First-principles data

When the P_Si-H_i complex in beta-Si3N4 (P6_3/m) (charge +1, spin 1/2, about C1 symmetry, nucleus: N with 3 Si at 1.73 to 1.74 Å, 2.41 Å from the atom with the most spin) is calculated with HSE06 hybrid DFT (remark: this charge is never the stable one), the isotropic part of the nitrogen-14 hyperfine tensor is 5.08 MHz, the b(¹⁴N) in A∥ = a + 2b is 2.78 MHz, the ¹⁴N quadrupole coupling constant e²qQ/h is -2.27 MHz, the quadrupolar asymmetry parameter ηQ is 0.07, the atomic spin population (Voronoi partitioning) is 0.044 electrons and the s contribution to the site's PAW-sphere spin magnetisation is 0.002 electrons.